As vacancy near the HfO2/Ga-terminated GaAs(001) interface, 4.7 Å into the GaAs from interface 1, the upper cation-terminated (001) face of GaAs against HfO2, at a site bonded to 4 Ga
functional: hybrid DFT (HSE06)
remark: one site in one model; a metastable level; the defect moves or rebonds away from this site; not converged with the cell's size; this method missed its lab check
vertical charge transition level above the GaAs VBM (charge -2 → -3): 1.38 eV
relaxation energy after the vertical transition from charge -2 to -3: 0.55 eV
vertical charge transition level above the GaAs VBM (charge -3 → -2): 0.58 eV
relaxation energy after the vertical transition from charge -3 to -2: 0.26 eV
ΔQ = (Σ m_i ΔR_i²)^½ between charge states -2 and -3: 7.5 amu^½ Å

Mo(110)/m-HfO2(010)/Mo(110) stack with 5.6 extra O atoms per nm², Hf atom (bonded to 6 O at 2.04 to 2.23 Å; 2.1 Å from the defect's centre; 3.2 Å into the monoclinic HfO2(010) from the electrode's outer plane) at an O vacancy (4.4 Å into the monoclinic HfO2(010) from the electrode's outer plane) in a stack
functional: r²SCAN ΔSCF
remark: atoms' shifts narrowly missed their lab check; one small model of the interface; the frozen core made Hf's shifts 21% too large in test molecules
change in the same atom's Hf 4f binding energy on introducing the defect: -0.56 eV

hexagonal La2O3 (P-3m1), F on O's site next to Zr on La's site, charge -1, spin 1/2, on the O site with 6 La at a mean 2.73 Å, about C1 symmetry, nucleus: La with 7 O at 2.31 to 2.74 Å, 3.85 Å from the atom with the most spin
functional: r²SCAN on HSE06 geometries
remark: the cell is far too small for this state
integrated spin magnetization in the atom's Voronoi volume: 0.005 electrons

ordinary N atom close to the interface between Si3N4 and the underlying Si(001), 2.0 Å into the amorphous Si3N4 from interface 2, total charge +1, reaction: H in a bond of the channel → H on the interface's N
functional: r²SCAN + transition-state theory with a kT/h prefactor
remark: one path at one site in one model; not checked against measurements
log10 of the ZPE-corrected forward rate constant in s⁻¹ at 125 °C: -12.0
log10 of the ZPE-corrected forward rate constant in s⁻¹ at 400 °C: -1.6
zero-point-corrected log10 of the reverse reaction rate in s⁻¹ at 125 °C: -6.8
zero-point-corrected log10 of the reverse reaction rate in s⁻¹ at 400 °C: 1.5